Calculated properties

## C8H2Br4S2 in #15
r²SCAN+rVV10 shifted to the HSE06 gap results
direct absorption onset at α = 1 μm⁻¹: 3.44 eV
calculated absorption onset relative to the band gap: 0.15 eV
direct absorption onset at α = 10 μm⁻¹: 3.46 eV
α at 589 nm (direct transitions only): 0.00 per μm
ideal solar cell efficiency for a 0.5 μm thick absorber with direct absorption only: 1.4 %

## Cs2HfW3O12 in C2
r²SCAN shifted to the HSE06 gap results
direct absorption onset at α = 1 μm⁻¹: 4.64 eV
calculated absorption onset relative to the band gap: 0.23 eV
direct absorption onset at α = 10 μm⁻¹: 5.19 eV
α at 589 nm (direct transitions only): 0.00 per μm
ideal solar cell efficiency for a 0.5 μm thick absorber with direct absorption only: 0.0 %

## C6H18Cl2N18O4Zn in #143
r²SCAN+rVV10 shifted to the HSE06 gap results
direct absorption onset at α = 1 μm⁻¹: 5.88 eV
calculated absorption onset relative to the band gap: 0.02 eV
direct absorption onset at α = 10 μm⁻¹: 5.93 eV
α at 589 nm (direct transitions only): 0.00 per μm
ideal solar cell efficiency for a 0.5 μm thick absorber with direct absorption only: 0.0 %

## W2BiAgO8 in #82
r²SCAN shifted to the HSE06 gap results
direct absorption onset at α = 1 μm⁻¹: 4.00 eV
calculated absorption onset relative to the band gap: 0.12 eV
direct absorption onset at α = 10 μm⁻¹: 4.43 eV
α at 589 nm (direct transitions only): 0.00 per μm
ideal solar cell efficiency for a 0.5 μm thick absorber with direct absorption only: 0.0 %

## Mg(HSO4)2·H2O in #14
r²SCAN+rVV10 shifted to the HSE06 gap results
direct absorption onset at α = 1 μm⁻¹: 9.22 eV
calculated absorption onset relative to the band gap: 1.15 eV
direct absorption onset at α = 10 μm⁻¹: 9.92 eV
α at 589 nm (direct transitions only): 0.00 per μm
ideal solar cell efficiency for a 0.5 μm thick absorber with direct absorption only: 0.0 %

## YSmO2S in #156
r²SCAN shifted to the HSE06 gap results
remark: 4f levels left out
direct absorption onset at α = 1 μm⁻¹: 4.77 eV
calculated absorption onset relative to the band gap: 0.71 eV
direct absorption onset at α = 10 μm⁻¹: 5.36 eV
α at 589 nm (direct transitions only): 0.00 per μm
ideal solar cell efficiency for a 0.5 μm thick absorber with direct absorption only: 0.0 %

## NiBaF5 in #71
r²SCAN+U shifted to the HSE06 gap results
direct absorption onset at α = 1 μm⁻¹: 4.22 eV
calculated absorption onset relative to the band gap: 0.24 eV
direct absorption onset at α = 10 μm⁻¹: 4.78 eV
α at 589 nm (direct transitions only): 0.00 per μm
ideal solar cell efficiency for a 0.5 μm thick absorber with direct absorption only: 0.0 %

## Mn2MgBr6 in #12
r²SCAN+U+rVV10 shifted to the HSE06 gap results
direct absorption onset at α = 1 μm⁻¹: 5.10 eV
calculated absorption onset relative to the band gap: 0.79 eV
direct absorption onset at α = 10 μm⁻¹: 5.69 eV
α at 589 nm (direct transitions only): 0.00 per μm
ideal solar cell efficiency for a 0.5 μm thick absorber with direct absorption only: 0.0 %

## Ba2SiSe3S in #11
r²SCAN+rVV10 shifted to the HSE06 gap results
direct absorption onset at α = 1 μm⁻¹: 3.44 eV
calculated absorption onset relative to the band gap: 0.09 eV
direct absorption onset at α = 10 μm⁻¹: 4.10 eV
α at 589 nm (direct transitions only): 0.00 per μm
ideal solar cell efficiency for a 0.5 μm thick absorber with direct absorption only: 1.4 %

## VMg2LaN4 in #31
r²SCAN shifted to the HSE06 gap results
direct absorption onset at α = 1 μm⁻¹: 3.61 eV
calculated absorption onset relative to the band gap: 0.11 eV
direct absorption onset at α = 10 μm⁻¹: 3.76 eV
α at 589 nm (direct transitions only): 0.00 per μm
ideal solar cell efficiency for a 0.5 μm thick absorber with direct absorption only: 0.9 %

## W2ZrO8 in #31
r²SCAN shifted to the HSE06 gap results
direct absorption onset at α = 1 μm⁻¹: 5.20 eV
calculated absorption onset relative to the band gap: 0.25 eV
direct absorption onset at α = 10 μm⁻¹: 5.48 eV
α at 589 nm (direct transitions only): 0.00 per μm
ideal solar cell efficiency for a 0.5 μm thick absorber with direct absorption only: 0.0 %

## MnCs3F6 in #139
r²SCAN+U shifted to the HSE06 gap results
direct absorption onset at α = 1 μm⁻¹: 3.64 eV
calculated absorption onset relative to the band gap: 0.18 eV
direct absorption onset at α = 10 μm⁻¹: 6.94 eV
α at 589 nm (direct transitions only): 0.00 per μm
ideal solar cell efficiency for a 0.5 μm thick absorber with direct absorption only: 0.5 %

## CsAgCu2S2 in C2/m
r²SCAN+rVV10 shifted to the HSE06 gap results
direct absorption onset at α = 1 μm⁻¹: 3.01 eV
calculated absorption onset relative to the band gap: 0.36 eV
direct absorption onset at α = 10 μm⁻¹: 3.14 eV
α at 589 nm (direct transitions only): 0.00 per μm
ideal solar cell efficiency for a 0.5 μm thick absorber with direct absorption only: 3.8 %

## Be2ZnCl6 in #15
r²SCAN shifted to the HSE06 gap results
direct absorption onset at α = 1 μm⁻¹: 6.61 eV
calculated absorption onset relative to the band gap: 0.08 eV
direct absorption onset at α = 10 μm⁻¹: 6.91 eV
α at 589 nm (direct transitions only): 0.00 per μm
ideal solar cell efficiency for a 0.5 μm thick absorber with direct absorption only: 0.0 %

## Ba2H2BrCl in P4mm
r²SCAN shifted to the HSE06 gap results
direct absorption onset at α = 1 μm⁻¹: 5.03 eV
calculated absorption onset relative to the band gap: 0.67 eV
direct absorption onset at α = 10 μm⁻¹: 5.80 eV
α at 589 nm (direct transitions only): 0.00 per μm
ideal solar cell efficiency for a 0.5 μm thick absorber with direct absorption only: 0.0 %

## RbLiCaBr4 in P21/m
r²SCAN+rVV10 shifted to the HSE06 gap results
direct absorption onset at α = 1 μm⁻¹: 5.51 eV
calculated absorption onset relative to the band gap: 0.14 eV
direct absorption onset at α = 10 μm⁻¹: 6.30 eV
α at 589 nm (direct transitions only): 0.00 per μm
ideal solar cell efficiency for a 0.5 μm thick absorber with direct absorption only: 0.0 %